Simulation summary

Formula; Space group; Case; Functional; Remark; Result
amorphous In-Ga-Zn-O (In:Ga:Zn = 2:3:1); -; "Ga atom (with a share of the trapped electrons; neighbours O at 1.88, 1.91 and 1.95 Å; nearest metal In at 2.65 Å; 1.81 Å from the defect) at an O vacancy (charge 0; the missing O was bonded to 1 In and 2 Ga; nearest metals In at 1.3 Å, Ga at 1.8 Å, Ga at 2.4 Å, In at 3.3 Å and Zn at 3.5 Å)"; LAK ΔSCF on r²SCAN geometries; "not checked against measurements; a learned potential made the glass"; ΔBE(Ga 2p) relative to the Ga mean in the defect-free film -0.45 eV
3C-SiC; -; chromium at an interstitial site, defect conc. 1E20/cm3, q = +1, 5 unpaired e⁻, excl. free-carrier scattering; HSE06 (partly with r²SCAN force constants) + T-matrix and Boltzmann transport; "the same calculation in r2SCAN missed its lab check on dopants that give free carriers; the defect's scattering is probably a little low; leaves out scattering by the defect's spin or reorientation"; "mean phonon relaxation rate due to defect scattering at 2 THz 0.37 ns⁻¹; mean phonon relaxation rate due to defect scattering at 3 THz 2.5 ns⁻¹; mean phonon relaxation rate due to defect scattering at 4 THz 12 ns⁻¹; mean phonon relaxation rate due to defect scattering at 6 THz 190 ns⁻¹; mean phonon relaxation rate due to defect scattering at 8 THz 160 ns⁻¹; mean phonon relaxation rate due to defect scattering at 12 THz 140 ns⁻¹"
amorphous In-Ga mixed oxide with a molar In-to-Ga ratio of 3:1; -; O atom (bonded to 2 In and 2 Ga at 1.82 to 2.38 Å), non-defective cell, melt-quench realization 8; r2SCAN meta-GGA; "such values missed their lab check; a learned potential made the glass"; "¹⁷O quadrupole coupling constant (C_Q) 3.64 MHz; quadrupolar asymmetry parameter ηQ 0.11"
Si–O bond cleavage in Si(OH)F₂-OSiH₃ (a cluster model of SiO₂) by OH⁻ in aqueous solution; -; plus 4 explicit H2O, etchant conc. 1 M, proceeding associatively; ωB97M-V/C-PCM//B3LYP-D4; this method missed its lab check; "ΔG‡(25 °C, largest rise from reactants or any earlier minimum) 57.3 kJ/mol; decadic logarithm of the Eyring–Polanyi rate per bond in s⁻¹ at 25 °C with etchant at 1 mol dm⁻³ 2.8"
gaseous N2H4; -; name: hydrazine; binary-encounter-Bethe (BEB) theory on G0W0 levels//ωB97X-D3(BJ); not checked against measurements; "⟨σ_ion v⟩ for Maxwellian electrons at kT_e = 2 eV 1.5e-16 m³/s; ⟨σ_ion v⟩ for Maxwellian electrons at kT_e = 3 eV 1.2e-15 m³/s; ⟨σ_ion v⟩ for Maxwellian electrons at kT_e = 5 eV 7.4e-15 m³/s; ⟨σ_ion v⟩ for Maxwellian electrons at kT_e = 10 eV 3.8e-14 m³/s"
baddeleyite-type HfO₂; -; defect pair of tungsten at the hafnium position and tin at the hafnium position, charge 0, spin 1, about C1 symmetry, nucleus: W with 7 O at 2.02 to 2.19 Å, part of the defect and with the most spin; DD-PBE0 on HSE06 geometries; "transition-metal guests' couplings missed their lab check; the orbital term is left out, and may be large; the isotropic part lacks core polarization"; anisotropic ¹⁸³W hyperfine coupling constant b (A∥ = a + 2b) -9.64 MHz
bare, distorted (100) surface of cubic TaN; -; "C atom (bonded to H and 2 C, and to Ta of the surface; C-C 1.37 to 1.48 Å, C-surface Ta 2.82 Å; one of 4 alike) of intact adsorbed benzene, surface concentration Γ = 0.65 nm⁻²"; r²SCAN ΔSCF on r²SCAN+rVV10 geometries; "not checked against measurements; the thin slab distorts; the surface is metastable, as it has a lower form; the slab is probably too thin, so it may be 0.4 eV off"; "core-level C 1s binding-energy shift (relative to C bonded to H and 2 C in gaseous C6H6, after adding the adsorbate-free surface's work function) -2.42 eV; initial-state part of the C 1s shift (relative to C bonded to H and 2 C in gaseous C6H6, after adding the adsorbate-free surface's work function) 0.35 eV; final-state (screening) part of the C 1s shift (relative to C bonded to H and 2 C in gaseous C6H6, after adding the adsorbate-free surface's work function) -2.77 eV"
SiMe3(NMe2) adsorbed on Si(100)-(2×1), with one Br on each dimer atom; -; coverage 0.85 per nm², intact; r²SCAN+rVV10; -; "distortion energy of the surface on adsorption 0.00 eV; adsorbate deformation energy 0.00 eV; adsorbate-surface interaction energy E_int at the adsorbed geometry -0.54 eV; Ec^nl contribution to E_ads -0.35 eV"
monoclinic ZrO₂; P2₁/c, no. 14; defect pair of fluorine at the oxygen position and calcium at the zirconium position, charge 0, spin 1/2, on the O site with 3 Zr at a mean 2.09 Å, about C1 symmetry, nucleus: Zr with 7 O at 2.05 to 2.27 Å, 3.24 Å from the atom with the most spin; PBEsol on HSE06 geometries; "this charge is never the stable one; the isotropic part lacks core polarization"; Zr-91 spin-dipolar hyperfine constant A_dip (A∥ = A_iso + 2A_dip) 0.11 MHz
SiO2 on the polar faces of 4H-SiC; -; "Si vacancy (charge +2; 3.8 Å into the 4H-SiC from the interface at the C face (000-1) of 4H-SiC; nearest its centre are C at 0.5 Å, C at 1.6 Å and C at 1.6 Å) in a stack"; PBEsol on HSE06 geometries; "atoms' shifts narrowly missed their lab check; one small model of the interface; atoms move off their sites"; "initial-state shift in the 1s binding energy of one carbon atom caused by the defect centered 0.5 Å away 4.32 eV; initial-state C 1s BE shift due to the defect for the atom with the lower of 2 distinct values 1.6 Å from its center 1.87 eV; initial-state C 1s BE shift due to the defect for the atom with the higher of 2 distinct values 1.6 Å from its center 1.93 eV; initial-state shift in the 1s binding energy of one carbon atom caused by the defect centered 1.7 Å away 1.75 eV; initial-state ΔBE(Si 2p) due to the defect (avg. of 3 atoms, lower ΔBE of 2 site types 3.0 Å from defect center) 0.85 eV; average initial-state Si 2p BE shift due to the defect for the 3 atoms in the higher-valued of 2 groups 3.0 Å from its center 0.90 eV"
ordered ZnSe₀.₂₅S₀.₇₅; P-43m, no. 215; strontium at the zinc position, ordered alloy; r²SCAN with HSE06 band edges; -; only stable charge state 0.00 e
reaction Ru(EtCp)(dmpd)* → Ru(cyclo[C(CHCH3)CHCHCHCH])(dmpd)* + H* on Ru(0001) precovered with 7.5 CO per nm²; -; 1.59 nm² cell, dmpd: 2,4-dimethylpentadienyl; r²SCAN+rVV10//rev-vdW-DF2; "the same calculation in rev-vdW-DF2 missed its lab check on clean surfaces' barriers; any barrier to entering the layer is left out"; apparent activation energy relative to the gas-phase reactant -1.83 eV